Simulation summary

With HSE06, we obtain for monoclinic La2 N8 Na4 Re1 Tc1 [C2] (remark: doubtful: it includes the strain energy of another functional's geometry) an energy of mixing ΔE_mix (reference states: Na2LaReN4 and Na2LaTcN4, both in space group I-4) of 0.066 meV/atom.